Simulation summary

Calculations on the V_Sc (q = 0) defect (3-fold site) in rhombohedral CSc2Se in R3m, #160 (28 atoms/cell) with GGA-PBE yield a mean radial shift ⟨Δr⟩ of the defect's first neighbours (negative if inward) of 1.847 Å and a maximum host-atom displacement Δr_max of 2.374 Å.
With r²SCAN, we obtain for the V_Mo (q = 0) defect in hexagonal MoN5W4 in P-6m2, #187 (40 atoms/cell) a mean radial shift ⟨Δr⟩ of the defect's first neighbours (negative if inward) of -0.002 Å and a maximum host-atom displacement Δr_max of 0.141 Å.